Computed values

## Ag2Sc3AsTe4 (R-3m)
r2SCAN+rVV10, quasi-harmonic to first order results
linear thermal expansivity α averaged from 300 K to 1000 K using the r2SCAN meta-GGA: 12.3 ×10⁻⁶ K⁻¹
(∂P/∂T)_V at 300 K (r2SCAN): 2.08 MPa/K
mode-averaged Grüneisen parameter at 300 K calculated with the r²SCAN functional: 1.39
direction-averaged linear expansion coefficient α_L(300 K) computed with the r2SCAN functional: 11.9 ×10⁻⁶ K⁻¹